| crystal | symmetry | case | theory | remark | result |
|---|---|---|---|---|---|
| Y4FeGe8 | Pmm2 | neutral Ge monovacancy (V_Ge) (site 4 of 8), 26 atoms per supercell | r2SCAN | - | density of states within about 0.4 eV of the Fermi level 0.419 states/eV per atom; spin polarisation near the Fermi level -8.17 %; net spin moment of the cell 5.215 μB; largest spin moment on one atom 2.578 μB |
| HRbS | R3m | potassium dopant on a rubidium site, 1/12 substitution | PET-MAD-S 1.6+D3(BJ) (machine-learned potential) | - | substitution energy -0.01 eV |
| In2GaSb3(001) slab | C2/m | 16.8 Å slab | r2SCAN | - | work function 4.46 eV |
| RuIr3Co2 | P-1 | - | SevenNet-0 (machine-learned potential) | not the ground state | bulk modulus 272 GPa |
| B1 yttrium(III) phosphide | - | P-site S (S_P), sublattice concentration 1/16 | PBEsol | - | substitution energy -1.64 eV |
| Ag2HgSiSeTe3 | Cm | - | MACE-MPA-0+D3(BJ) (machine-learned potential) | - | volume 29.6 Å³ per atom |
| SrSn4 | C2/c | Sn-site Pb (Pb_Sn) (11-fold site), sublattice concentration 1/24 | LAK | doubtful: it includes the strain energy of another functional's geometry | substitution energy -0.16 eV |
| LiC2HO2(010) slab | P-1 | 9.4 Å slab | LDA | - | ionization energy 6.59 eV |
| Ga5Al3N6As2 | P3m1 | neutral N monovacancy (V_N) (site 3 of 6), 48-atom host supercell, chemical potentials taken from the elemental phases | r2SCAN | - | formation energy 1.34 eV |
| La3Co3Sb(0001) slab | P63/m | 6.4 Å slab | HSE06 | doubtful: it includes the strain energy of another functional's geometry | surface energy 1.37 J/m² |
| NiPd5Si3 | Amm2 | - | r2SCAN | - | density of states within about 0.4 eV of the Fermi level 0.236 states/eV per atom |
| Mg2AuAg | - | (110) surface slab, approximately 9 Å thick, with Cd on the outermost Ag sites | r2SCAN | doubtful | density of states within about 0.2 eV of the Fermi level 0.290 states/eV per atom |